DFT results

* In-Ga-O in the amorphous phase (In:Ga at. ratio 1:5), Ga atom (bonded to 4 O; 3.91 Å from the defect) at interstitial H (charge +1; as a hydroxyl; nearest metals Ga at 2.2 Å, Ga at 2.5 Å, In at 2.6 Å, Ga at 2.8 Å and Ga at 3.0 Å): LAK on r²SCAN geometries (remark: such values missed their lab check; a learned potential made the glass) ⁷¹Ga quadrupolar coupling constant C_Q -22.1 MHz